| Formula | Space group | System | Method | Remark | Result |
|---|---|---|---|---|---|
| zinc sulfide | F-43m, cubic | Cd on Zn's site at the intrinsic stacking fault on (111), charge state 0 | PBEsol on r2SCAN geometries | not checked against measurements | segregation energy at the site closest to the fault plane (negative = bound) -0.020 eV |
| platinum | Fm-3m, cubic | Mg on Pt's site at the top of the slip by 1/6[11-2] on (111) | RPBE on r2SCAN geometries | not checked against measurements | segregation energy at the site closest to the fault plane (negative = bound) -0.021 eV; segregation energy at the lowest-energy site near the fault (negative = bound) -0.068 eV |
| cadmium selenide | P6$_{3}$mc, hexagonal | Se vacancy at the I2 stacking fault on (0001), charge state 0 | r2SCAN (VASP) | not checked against measurements | segregation energy at the site closest to the fault plane (negative = bound) 0.021 eV; segregation energy at the lowest-energy site near the fault (negative = bound) -0.006 eV |
| Sn_Si defect 2.1 Å beneath the Sc-terminated (010) surface of ScSi | - | lattice parameters c < a < b | RPBE on rescaled rev-vdW-DF2 geometries | the same calculation in rev-vdW-DF2 missed its lab check on pure metals; reference state: run without spin, though it may be magnetic | segregation energy E$_{seg}$ with respect to the same type of site at a depth of 5.4 Å (negative if this site is favoured) -0.08 eV |
| silicon carbide | P6$_{3}$mc, hexagonal | interstitial Cu at the single Shockley stacking fault (4,2) on (0001), 6H polytype, Zhdanov symbol read towards the Si-terminated face, charge state q = +1 | PBEsol on r2SCAN geometries | not checked against measurements | E$_{seg}$ to the most favorable site near the polar fault's center, referenced to the side where the guest is lower in energy (negative = binding) -0.004 eV |
| niobium | Im-3m, cubic | Cr on Nb's site at the coherent twin boundary on (112), laterally displaced from the ideal structure | DFT (r2SCAN) | not checked against measurements; the reference site may not be converged | segregation energy at the site closest to the fault plane (negative = bound) -0.019 eV |
| gold | Fm-3m, cubic | Pt on Au's site at the coherent twin boundary on (111) | RPBE on rescaled r2SCAN geometries (VASP) | not checked against measurements | segregation energy at the site closest to the fault plane (negative = bound) 0.032 eV; segregation energy at the lowest-energy site near the fault (negative = bound) 0.020 eV |
| boron arsenide | F-43m, cubic | Ti on B's site at the coherent twin boundary on (111), rotational twin, defect charge q = +1 | HSE06 on r2SCAN geometries (VASP) | not checked against measurements; uncertain by about 0.005 eV from the potential step across the fault | dopant segregation energy at the site closest to the fault plane, taken from the side of the polar fault with the lower dopant energy, negative values meaning segregation is favored 0.146 eV; minimum segregation energy over sites near the planar fault, for the side of the polar fault on which the defect has the lower energy, negative if bound to the fault -0.273 eV |
| osmium | P6$_{3}$/mmc, hexagonal | Co on Os's site at the I2 stacking fault on (0001) | DFT (r2SCAN) | not checked against measurements; the reference site may not be converged | segregation energy at the site closest to the fault plane (negative = bound) -0.148 eV |
| AlN | F-43m | Sb on Al's site at the intrinsic stacking fault on (111), charge 0 | r2SCAN (VASP) | not checked against measurements | segregation energy at the site closest to the fault plane (negative = bound) 0.442 eV; segregation energy at the lowest-energy site near the fault (negative = bound) 0.018 eV; change in the fault energy per 1% of sites (of the Al sites, estimated for a dilute random solution) 11.7 mJ/m² |
| BP | F-43m | Tl on B's site at the coherent twin boundary on (111), a rotation twin, charge 0 | r2SCAN (VASP) | not checked against measurements | segregation energy at the site closest to the fault plane (negative = bound) -0.242 eV; change in the fault energy per 1% of sites (of the B sites, estimated for a dilute random solution) -0.9 mJ/m² |
| titanium nitride | Fm-3m, cubic | Mn on Ti's site at the coherent twin boundary through the cations on (111) | PBEsol on r2SCAN geometries | not checked against measurements | segregation energy at the site closest to the fault plane (negative = bound) 0.092 eV; segregation energy at the lowest-energy site near the fault (negative = bound) 0.001 eV |
| In in place of one Ni atom 1.4 Å below the Al-terminated NiAl(100) surface | - | In relaxes off the site | BEEF-vdW on rescaled rev-vdW-DF2 geometries | the same calculation in rev-vdW-DF2 missed its lab check on pure metals; metastable, as the impurity lies over 1 eV lower away from the site | segregation energy E$_{seg}$ with respect to the same type of site at a depth of 4.3 Å (negative if this site is favoured) -0.87 eV |
| Zr_Si defect 1.4 Å beneath the Si-terminated MnP-type RhSi(011) surface | - | shortest axis b, longest axis c | BEEF-vdW on rescaled rev-vdW-DF2 geometries | the same calculation in rev-vdW-DF2 missed its lab check on pure metals; a whole plane shifted sideways, so it may depend on the slab's size; reference state: a whole plane shifted sideways, so it may depend on the slab's size | segregation energy E$_{seg}$ with respect to the same type of site at a depth of 4.2 Å (negative if this site is favoured) -0.17 eV |
| substitutional Ta at the Co site 1.9 Å below the Co/Si-terminated CoSi$_{2}$(110) surface | - | relaxed Ta position: off-site | r2SCAN+rVV10 on rescaled rev-vdW-DF2 geometries | the same calculation in rev-vdW-DF2 missed its lab check on pure metals; metastable, as the impurity lies lower away from the site; reference state: metastable, as the impurity lies lower away from the site | segregation energy E$_{seg}$ with respect to the same type of site at a depth of 3.8 Å (negative if this site is favoured) -0.83 eV |
| InSb | F-43m | O on Sb's site at the intrinsic stacking fault on (111), charge +1 | r2SCAN (VASP) | not checked against measurements; the reference site may not be converged; uncertain by about 0.005 eV from the potential step across the fault | dopant segregation energy at the site closest to the fault plane, taken from the side of the polar fault with the lower dopant energy, negative values meaning segregation is favored -0.052 eV |
| rhenium | P6$_{3}$/mmc, hexagonal | Bi on Re's site at the I2 stacking fault on (0001) | PBEsol on r2SCAN geometries | not checked against measurements; the reference site may not be converged | segregation energy at the site closest to the fault plane (negative = bound) -0.139 eV |